* Ni [Fm-3m]: DFT-PBE crystal density 8.963 g/cm³, mean NN distance 2.487 Å, a-axis length 3.517 Å, Ni-site bond length averaged over the 12 nearest neighbours 2.487 Å [experiment: density 8.9 g/cm³ (fcc, 298 K), a = 3.52 Å (fcc, 298 K)]
* thiospinel NiCo2S4, -3.6% biaxial strain in the (110) plane: DFT-PBEsol crystal density 5.423 g/cm³, mean NN distance 2.130 Å, minimum first-shell coordination distance d_min of S 2.109 Å, longest S–neighbour distance in the first coordination sphere 2.218 Å, ε_⊥ (normal to the (110) plane) 3.313 %
* ordered Sn0.5Ge0.5Se0.25S0.5Te0.25 [P1]: DFT-PBEsol crystal density 5.600 g/cm³, mean NN distance 2.584 Å, a-axis length 6.026 Å, lattice parameter b 6.029 Å, cell length c 11.47 Å
* Au2N3I [R-3m]: DFT-PBEsol crystal density 9.468 g/cm³, mean NN distance 2.129 Å, a-axis length 6.475 Å, cell length c 16.32 Å, N-site bond length averaged over the 3 nearest neighbours 2.110 Å
* GeHf3O8 [P312]: DFT-r2SCAN crystal density 3.820 g/cm³, mean NN distance 1.852 Å, a-axis length 6.043 Å, cell length c 20.24 Å, Hf-site bond length averaged over the 4 nearest neighbours 1.936 Å
* CaF2 [P4_2/mnm]: DFT-PBE crystal density 2.632 g/cm³, mean NN distance 2.277 Å, a-axis length 5.240 Å, cell length c 3.589 Å, minimum Ca–neighbor distance d_min 2.277 Å [experiment: CaF2 (cubic, Fm-3m): density 3.18 g/cm³ (293 K)]
* SrPbSn2O6 [Pmm2]: DFT-PBE crystal density 7.375 g/cm³, mean NN distance 2.175 Å, a-axis length 4.125 Å, lattice parameter b 8.263 Å, cell length c 4.150 Å, Sn-site bond length averaged over the 6 nearest neighbours 2.074 Å
* zinc blende AlP, +1.5% uniaxial strain along [001]: DFT (LDA) crystal density 2.376 g/cm³, mean NN distance 2.361 Å, minimum first-shell coordination distance d_min of Al 2.361 Å, longest Al–neighbour distance in the first coordination sphere 2.361 Å, average transverse strain -0.503 % [experiment: unstrained AlP (zincblende, F-43m): density 2.401 g/cm³]
* LuYHg6 [R-3m]: DFT-PBEsol crystal density 13.79 g/cm³, mean NN distance 3.035 Å, a-axis length 4.998 Å, cell length c 24.51 Å, average first-shell bond length around the Hg site 3.151 Å
* ZrTi2N2O [I4mm]: DFT-PBEsol crystal density 6.197 g/cm³, mean NN distance 2.103 Å, a-axis length 3.092 Å, cell length c 12.95 Å, Zr-site bond length averaged over the 6 nearest neighbours 2.199 Å
* ordered WS1.25Se0.75 [Pm], Pm order with 46% unlike pairs: PBE+D3(BJ) crystal density 8.543 g/cm³, mean NN distance 2.438 Å, a-axis length 5.536 Å, lattice parameter b 3.199 Å, cell length c 12.43 Å, conventional unit cell angle β 90.47 deg
* MgS [F-43m]: DFT-PBEsol crystal density 2.075 g/cm³, mean NN distance 2.447 Å, a-axis length 5.651 Å, Mg-site bond length averaged over the 4 nearest neighbours 2.447 Å [experiment: a = 5.62 Å (zincblende); MgS (cubic, Fm-3m): density 2.68 g/cm³ (298 K)]
* 3C-SiC [F-43m], -0.5% biaxial strain in the (001) plane: DFT-PBE crystal density 3.192 g/cm³, mean NN distance 1.892 Å, minimum first-shell coordination distance d_min of C 1.892 Å, longest C–neighbour distance in the first coordination sphere 1.892 Å, ε_⊥ (normal to the (001) plane) 0.329 % [experiment: unstrained SiC (3C, F-43m): density 3.211 g/cm³]
* ordered Ga0.75Al0.25P [Cm]: DFT (LDA) crystal density 3.797 g/cm³, mean NN distance 2.334 Å, a-axis length 14.17 Å, lattice parameter b 3.807 Å, cell length c 6.590 Å, conventional unit cell angle β 117.7 deg
* HfSiC2 [Cm]: DFT-PBEsol crystal density 7.419 g/cm³, mean NN distance 1.972 Å, a-axis length 14.64 Å, lattice parameter b 3.276 Å, cell length c 6.628 Å, conventional unit cell angle β 103.1 deg
* cinnabar-type HgTe: DFT-PBEsol crystal density 9.096 g/cm³, mean NN distance 2.743 Å, a-axis length 4.518 Å, Hg-site bond length averaged over the 4 nearest neighbours 2.918 Å [experiment: HgTe (F-43m): density 8.1 g/cm³]